Computed values

Within a collision-limit estimate on PBE0-D3(BJ), the gas-phase reaction BH2(tBu) → BH2 + tBu (remark: not checked against measurements) is found to have an upper bound on log10(k∞/s⁻¹) at 200 °C of -23.3, an upper bound on log10(k∞/s⁻¹) at 300 °C of -15.9 and an upper bound on log10(k∞/s⁻¹) at 400 °C of -10.8.
the gas-phase reaction LaCp2(NCO) → LaCp2 + NCO was studied in a collision-limit estimate on CCSD(T)//PBE0-D3(BJ) (remark: not checked against measurements; a large T1 diagnostic), where its upper bound on log10(k∞/s⁻¹) at 200 °C equals -40.1, its upper bound on log10(k∞/s⁻¹) at 300 °C equals -30.0 and its upper bound on log10(k∞/s⁻¹) at 400 °C equals -23.0.